Simulation summary

| Compound | Symmetry | System | Functional | IP [eV] |
|---|---|---|---|---|
| Al1 O4 Ta1(001) slab | C2/m | - | r2SCAN | 7.16 |
| In1 Li1 S4 Zn2(102) slab | I-42m | - | r2SCAN+rVV10 | 6.15 |
| Cs6 Pb1 Se4(10-10) slab | P6_3mc | - | r2SCAN+rVV10 | 2.22 |
| MgBeS2 | I-42d | (102) surface | r2SCAN | 6.67 |